Simulation summary

Calculations on a C substitutional on N paired with a Be substitutional on B in hexagonal boron nitride (measured cell parameters, net charge +1, electron spin 1/2, defect symmetry close to Cs) with r2SCAN on HSE06 geometries yield a net spin on all the B atoms of 0.00 electrons, a net spin on all the Be atoms of 0.03 electrons, a net spin on all the C atoms of -0.11 electrons and a net spin on all the N atoms of 1.09 electrons.